DFT results

r²SCAN predicts that NbVO5 (space group Ama2) (remark: without LO-TO splitting) has a highest zone-center phonon frequency of 1053 cm⁻¹. LAK gives CdZn5STe2Se3 (space group Cm, no. 8) (remark: doubtful: it includes the strain energy of another functional's geometry) an energy of mixing from CdZn5SSe5 and CdZn5STe5 in the Cm structure of 15.35 meV/atom. r²SCAN predicts that ZrSiC2 (space group P3m1, no. 156) (P = 5 GPa) (remark: without LO-TO splitting) has a highest zone-center phonon frequency of 809 cm⁻¹. LDA gives MgMnCo2 (space group P4/mmm, no. 123) a density of states within about 0.2 eV of the Fermi level of 0.986 states/eV per atom, a mean Fermi velocity of 1.806 10⁵ m/s, a spin polarisation near the Fermi level of 39.79 % and a largest spin moment on one atom of 1.931 μB.